First-principles data

DFT (r2SCAN) predicts that Au₂CaSrNa (P4₂/mnm) (elements: Ca and Sr) has an energy of the cheapest swap of Ca and Sr of -0.03 eV.